Simulation summary

## GeNi3Si2 (#99)
PBEsol results
formation enthalpy: -0.28 eV/atom